Calculated properties

Compound, Theory, Shortest bond from adsorbate Al to surface Zr [Å], Shortest bond from adsorbate Al to surface Al [Å], Shortest bond from adsorbate Br to surface Al [Å], Shortest bond from adsorbate Cl to surface Al [Å], Longest Al-Br bond length within the adsorbate [Å], Al-Cl bond length within the adsorbate [Å]
AlBr2Cl on aluminum-terminated D0₂₃-structured ZrAl3(110), rev-vdW-DF2, 2.81, 2.87, 2.64, 2.39, 2.48, 2.34